{"formula": "In2Se3", "sg": "Cc", "case": "at T = 300 K", "xc": "r2SCAN+rVV10", "lattice thermal conductivity along the a axis [W/m-K]": 2.5, "phonon thermal conductivity along b [W/m-K]": 1.7, "lattice thermal conductivity along the c axis [W/m-K]": 2.5, "measured": "In2Se3 (α1, hexagonal): thermal conductivity = 1.05 W/(m K) (300 K, lattice part); In2Se3 (β, R-3m): thermal conductivity = 60 W/(m K) (in the basal plane, 35 nm thick layer, micro-Raman with FEA)"}
{"formula": "GdCsS2", "sg": "R-3m", "case": "at T = 600 K", "xc": "r2SCAN+rVV10", "lattice thermal conductivity along the a axis [W/m-K]": 1.9, "phonon thermal conductivity along b [W/m-K]": 1.9, "lattice thermal conductivity along the c axis [W/m-K]": 1.3}